Calculated properties

HSE predicts that O vacancy in the vicinity of the a-SiO2/a-Al2O3 interface (site in the amorphous SiO2 film, 0.1 Å off interface 2, bonds to 1 aluminum and 1 silicon) (remark: one site in one model; a metastable level; a nearby site is lower; a lower state of another sort isn't counted; includes a wider rearrangement of the stack; not converged with the cell's size; this method missed its lab check; includes rebonding) has a Franck–Condon (vertical) transition level from charge +2 to +1, above Ev of a-Al2O3 of 5.22 eV, a Franck-Condon relaxation energy in charge state +1 after the vertical transition from +2 of 3.24 eV, a Franck–Condon (vertical) transition level from charge +1 to +2, above Ev of a-Al2O3 of -0.22 eV, a Franck-Condon relaxation energy in charge state +2 after the vertical transition from +1 of 2.20 eV and a ΔQ (+2/+1) of 13.1 amu^½ Å.